[GAM] In₇GaSb₅As₃ (space group P3m1): E_form = -0.05 eV/atom
[r2SCAN+D3(BJ)] BaAg2Bi4 (space group Cmmm): E_form = -0.17 eV/atom
[r2SCAN meta-GGA] Sr3Cu2Sn2 (space group Immm) (remark: doubtful: it includes the strain energy of another functional's geometry): E_form = -0.45 eV/atom
[r2SCAN meta-GGA] MnRhCoAl (space group F4̄3m): E_form = -0.59 eV/atom
[HSE06 hybrid DFT] ScCr₂Ge₂ (space group I4/mmm): E_form = -0.41 eV/atom
[DFT (PBEsol)] Sc₃S₄ (space group I4̄3d): E_form = -1.90 eV/atom
[HSE06+D3(BJ)] Si₆H₁₆O₄P₂ (space group P1̄) (remark: doubtful: it includes the strain energy of another functional's geometry): E_form = -0.50 eV/atom
[HSE06 hybrid DFT] GdWO4 (space group Cmmm) (remark: doubtful: it includes the strain energy of another functional's geometry): E_form = -2.65 eV/atom
[optB88-vdW] Pb₂Hg₃Te₅ (space group I4̄m2) (remark: doubtful: it includes the strain energy of another functional's geometry): E_form = -0.05 eV/atom
[BEEF-vdW] Cd2OSe (space group P4/nmm): E_form = -0.73 eV/atom
[SG4] Au₂Al₂SeTe₃ (space group C2): E_form = -0.22 eV/atom
[DFT (PBEsol)] Li₂InICl₂ (space group I4̄2m): E_form = -1.36 eV/atom